DFT results

formula & symmetry & functional & calculated energy band gap [eV] \\
\hline
BaRu2H6 & P41212 & HSE06 & 1.89 \\
Cs2Ga2TaO5(AsO4) & P21/m, no. 11 & r2SCAN & 3.70 \\
NiPt3O4 & Cmmm & r²SCAN+U & 0.00 \\
Ga2IrNb3O12 & P21/c, no. 14 & r2SCAN & 0.78 \\
CdIr2Se4 & Fd-3m, no. 227 & HSE06 & 1.63 \\
MgScS2 & Fd-3m & r²SCAN+rVV10 & 0.00 \\
Ag2SeS & R-3m & r²SCAN+rVV10 & 0.00 \\
Cs2LiTaO4 & Fddd & r²SCANh & 5.56 \\